Simulation summary

amorphous InGaZnO4 of low density (5.53 g/cm³), Ga atom (bonded to 4 O at 1.81 to 1.88 Å) (the higher in coupling of 2 such), defect-free, quenched sample 8 by r²SCAN with semicore states (remark: such values missed their lab check; a learned potential made the glass) → ⁷¹Ga NMR quadrupolar coupling parameter C_Q 20.9 MHz
amorphous In-Ga-Zn oxide (In:Ga:Zn = 1:4:1), Ga atom (bonded to 4 O at 1.82 to 1.85 Å), defect-free, quenched sample 1 by DFT (r2SCAN) (remark: such values missed their lab check; a learned potential made the glass) → ⁷¹Ga NMR quadrupolar coupling parameter C_Q 19.6 MHz, EFG asymmetry parameter η 0.04